Calculated properties

compound  system  functional  remark  result
AlCl3 adsorbed on the mixed aluminum/rhodium-terminated (110) face of RhAl already covered with 3.0 CH2CHCH2 species per square nanometer  cell cross-section 1.01 nm^2  rev-vdW-DF2  this method missed its lab check on clean surfaces  binding energy to the surface (negative if bound) -2.30 eV
SiHCl3 on Si-terminated tetragonal WSi2(112) at an initial Si adatom coverage of 14.5 × 10¹⁴ cm⁻²  cell cross-section 1.24 nm^2  r2SCAN+rVV10//rev-vdW-DF2  the same calculation in rev-vdW-DF2 missed its lab check on clean surfaces; an adsorbed state may be short-lived; the search may have missed a lower arrangement of the layer  binding energy to the surface (negative if bound) -0.43 eV; adsorption energy penalty vs. the clean surface (positive = weaker binding) -0.02 eV
CoCp(CO)2 adsorbed on Si(110), with one H on each top Si atom  molecular adsorption, coverage 0.80 nm⁻²  rev-vdW-DF2//r2SCAN+rVV10  not checked against measurements  ΔE_ads (negative means binding) -0.40 eV
EtCpH adsorbed on Ni/Si-terminated NiSi(111) precovered with 1.9 (EtCp) per nm²  1.54 nm² cell, EtCpH: 1-ethylcyclopentadiene  r2SCAN+rVV10//rev-vdW-DF2  the same calculation in rev-vdW-DF2 missed its lab check on clean surfaces  binding energy to the surface (negative if bound) -2.09 eV
CH3 adsorbed on Mo(321) with a precoverage of 1.2 C6H6 nm⁻²  cell cross-section 1.67 nm^2  optB88-vdW//rev-vdW-DF2  the same calculation in rev-vdW-DF2 missed its lab check on clean surfaces  binding energy to the surface (negative if bound) -2.73 eV
CH3CH2I adsorbed on Ru(0001) precovered with 1.9 (MeCp) per nm²  1.59 nm² cell  optB88-vdW//rev-vdW-DF2  the same calculation in rev-vdW-DF2 missed its lab check on clean surfaces  binding energy to the surface (negative if bound) -1.21 eV
H2O adsorbed on Ir(111) precovered with 2.5 Me-amd per nm²  1.61 nm² cell, Me-amd: N,N'-dimethylacetamidinate  optB88-vdW//rev-vdW-DF2  the same calculation in rev-vdW-DF2 missed its lab check on clean surfaces  binding energy to the surface (negative if bound) -0.62 eV
HCOOH adsorbed on GaN(0001), with NH2 on three in four of the top Ga atoms and NH3 on the rest  coverage 0.95 per nm², intact  RPBE-D3//r2SCAN+rVV10  not checked against measurements; the slab has an unscreened polarization field; at best metastable, as a reacted form is lower in r2SCAN+rVV10  ΔE_ads (negative means binding) -0.56 eV
RhH(CO)4 adsorbed on Rh(111) precovered with 9.9 H per nm²  1.01 nm² cell  RPBE//rev-vdW-DF2  the same calculation in rev-vdW-DF2 missed its lab check on clean surfaces; an adsorbed state may be short-lived; it may split as it lands  binding energy to the surface (negative if bound) -1.61 eV